DFT results

Task: estimate the HSE result for Cr7Si [Pm-3].
Answer: lowest zone-center optical phonon frequency (negative if imaginary) 163.2 cm^-1

Task: estimate the rev-vdW-DF2 result for CH3Cl [P21/c] (remark: doubtful: the cells may differ in a second way, such as a distortion that only some of them made, so their differences needn't come from the stated change).
Answer: lowest zone-center optical phonon frequency (negative if imaginary) -81.86 cm^-1

Task: estimate the MACE-MPA-0 (machine-learned potential) result for ZrRuCoMg [F-43m].
Answer: lowest zone-center optical phonon frequency (negative if imaginary) 172.9 cm^-1

Task: estimate the PET-OMat-S (machine-learned potential) result for MoCoNi2Si5 [Imm2].
Answer: lowest zone-center optical phonon frequency (negative if imaginary) 102.1 cm^-1